Calculated properties

| Formula | Space group | Method | Result |
|---|---|---|---|
| BaSrCr2O8 | R-3, No. 148 | HSE06 | theoretical band gap 4.59 eV |
| CaSc5In6 | Immm, No. 71 | r²SCAN | lightness (L*) 78; color coordinate a* 0.00; yellowness (b*) -1; CIELAB chroma 1 |